First-principles data

crystal & space group & theory & remark & alloy formation enthalpy from the Imm2 parent compounds MgCd2S2Te and MgCd2Se2Te [meV/atom] \\
\hline
Cd4 Mg2 S3 Se1 Te2 & P1, #1 & PBE0 & doubtful: it includes the strain energy of another functional's geometry & 1.402 \\